We ran r2SCAN on HSE06 geometries on a N_O-Zn_In pair in c-In₂O₃ (charge -1, spin 1/2, on the In site with 6 O at a mean 2.19 Å, about C1 symmetry, nucleus: In with 1 N at 2.16 Å and 5 O at 2.18 to 2.24 Å, 2.16 Å from the atom with the most spin) (remark: the sign means little, as η is near 1) and found that its quadrupolar coupling constant CQ of ¹¹⁵In is -173 MHz.